Task: estimate the HSE06 result for trigonal AgLi₂IrH₆ (P3̄m1) (+1% biaxial strain in the (0001) plane).
Answer: calculated electronic band gap 3.2 eV

Task: estimate the r²SCAN result for hexagonal Mg₃Y₃CuSi₂ (P6̄2m).
Answer: C33 117.9 GPa, C44 75.47 GPa, Poisson's ratio (Hill) 0.204, longitudinal sound speed in the polycrystalline material 6.072 km/s, polycrystalline shear wave velocity 3.702 km/s and Debye temperature from elastic constants 440.0 K

Task: estimate the HSE06 result for SrAsF (Cmcm) (on the lattice of BaAsF).
Answer: calculated electronic band gap 0.0 eV

Task: estimate the EAM (force field) result for trigonal Cu₅Al₃ (P3m1).
Answer: min. optical phonon freq. at Γ (imag. as negative) 33.42 cm^-1

Q: What does PBEsol give for tetragonal Co₄Al₃Ge (P4/mmm) (at 10 GPa)?
A: The total magnetic moment per atom is 0.1 μB/atom.

Q: What does AM05 give for hexagonal CaPdO₃ (P6₃mc)?
A: The volume is 14 Å^3/atom.

Q: What does PBEsol give for cubic AgTlGeF₆ (F4̄3m)?
A: The bulk modulus K is 47 GPa.

Q: What does PBEsol give for monoclinic Sn₃Ge₃S₂Te₄ (Pm)?
A: The volume is 27 Å^3/atom.

Q: What does PBEsol give for Ruddlesden-Popper strontium orthotitanate (I4/mmm)?
A: The arithmetic mean of the Voigt and Reuss shear moduli is 80.42 GPa, the Young's modulus (Voigt–Reuss–Hill average) is 202.0 GPa, the Poisson's ratio (Hill) is 0.256, the longitudinal sound speed in the polycrystalline material is 6.955 km/s, the polycrystalline shear wave velocity is 3.983 km/s and the Debye temperature from elastic constants is 554.2 K.

Q: What does r2SCAN+rVV10 give for MnAu3Al (P21/m)?
A: The density of states within about 0.2 eV of the Fermi energy is 0.260 states/eV per atom, the spin polarization near the Fermi level is -9.35 % and the max. atomic spin moment m_s is 4.211 μ_B.

Task: estimate the r²SCAN result for tetragonal MnPtCu₂ (P4/mmm).
Answer: total magnetic moment per atom 1.2 μB/atom

Q: What does HSE06 give for tetragonal Sn₄GeTe₅ (I4/mmm) (+3% uniaxial strain along [001])?
A: The calculated electronic band gap is 0.3 eV.

Experimentally, Sb2O3 (orthorhombic, Pccn) at ambient pressure has an optical gap of 3.3 eV.
Q: What does HSE06 give for hexagonal Sb₂O₃ (antimony trioxide) (P6₃mc) (at 8 GPa)?
A: The calculated E_g^dir is 1.459 eV and the direction-averaged hole mass m_h (harmonic mean) is 0.844 m_0.

Q: What does r2SCAN+D3(BJ) give for tetragonal O (oxygen) (P4₂/mnm) (at 3 GPa)?
A: The max. atomic spin moment m_s is 0.657 μ_B.

Q: What does PET-OMAD-S (machine-learned potential) give for rhombohedral InAlSb₂ (R3m) (+1% biaxial strain in the (0001) plane)?
A: The E_strain is 2.118 meV per atom and the mean in-plane stress σ_∥ (positive = tensile) is 1.042 GPa.

Task: estimate the r2SCAN+D3(BJ) result for triclinic C₁₆H₁₂N₈Te₂ (P1̄).
Answer: volume 11 Å^3/atom

Task: estimate the PET-MAD-S 1.6 (machine-learned potential) result for orthorhombic BaSrMg₂Ag₂ (Cmmm).
Answer: bulk modulus K 30 GPa

Task: estimate the HSE06 result for orthorhombic Li₂ZnGeS₂Se₂ (Fmm2).
Answer: calculated electronic band gap 2.4 eV

Task: estimate the SevenNet-0 (machine-learned potential) result for orthorhombic YPtNi₃Pd (Imma).
Answer: arithmetic mean of the Voigt and Reuss shear moduli 54.07 GPa, Young's modulus (Voigt–Reuss–Hill average) 145.4 GPa, Poisson's ratio (Hill) 0.345, longitudinal sound speed in the polycrystalline material 4.738 km/s, polycrystalline shear wave velocity 2.305 km/s and Debye temperature from elastic constants 309.9 K

Q: What does PBEsol+DMFT give for trigonal CoAu₃Al₄ (P3̄m1) (on the lattice of CoAu3Sn4)?
A: The calculated electronic band gap is 0.0 eV.

Task: estimate the PET-OMat-S (machine-learned potential) result for LiAg2PS4 (I-42m).
Answer: arithmetic mean of the Voigt and Reuss shear moduli 14.39 GPa, Young's modulus (Voigt–Reuss–Hill average) 38.84 GPa, C11 54.94 GPa, C12 32.27 GPa, C13 38.64 GPa and C33 62.44 GPa

Q: What does r2SCAN+D3(BJ) give for triclinic C₄H₁₀S (P1)?
A: The direction-averaged hole mass m_h (harmonic mean) is 3.961 m_0.

Q: What does MACE-MPA-0 (machine-learned potential) give for Nb4ZnC2As (P-6m2) (-1.5% biaxial strain in the (0001) plane)?
A: The volume is 15 Å^3/atom.

Task: estimate the MACE-MPA-0 (machine-learned potential) result for rhombohedral Sc₄Pt₂PdNi (R3̄m).
Answer: volume 17 Å^3/atom